Calculated properties

[revPBE] Cu3Au-type VPt3(111), 4.5 Å thick: density of states N(E) averaged over approximately E_F ± 0.2 eV = 0.948 states/eV per atom, near-E_F spin polarization = 21.97 %, maximum local spin moment = 0.267 μB
[PET-OMat-S (machine-learned potential)] CoFe (space group Cmmm): formation enthalpy = -0.02 eV atom⁻¹
[PBE] SnSi2CGe2(100) (space group Imm2), 7.7 Å thick: surface energy γ = 1.05 J m⁻²
[HSE06@PBE] ordered Si0.5Ge0.5(001) (space group Pmma), H-passivated thin film, t = 11.0 Å: calculated minimum direct band gap = 1.729 eV
[LDA] GeSi3C3Sn (space group R3m) (remark: doubtful: it includes the strain energy of another functional's geometry): formation enthalpy = 0.34 eV atom⁻¹
[PBE] In3As2Sb (space group Pm), tellurium replacing antimony (site 1 of 2), sublattice concentration 1/4: lattice constant a = 7.820 Å, unit cell dimension b = 4.500 Å, c-axis length = 11.00 Å, avg. dopant–NN distance (4 neighbors) = 2.952 Å, volume change per atom = 1.384 %
[r2SCAN] Sn3Si4 (space group Cm), neutral interstitial oxygen atom, Si-rich environment, 42 atoms per supercell: formation energy E_f = -3.81 eV
[SevenNet-l3i5 (machine-learned potential)] ordered CrBr0.5Cl2.5, two-dimensional (2D) nanosheet (remark: doubtful: the cell and its end members may not have kept one structure): enthalpy of mixing from the two-dimensional end members CrCl3 and CrBr3 of the same structure type = 5.889 meV atom⁻¹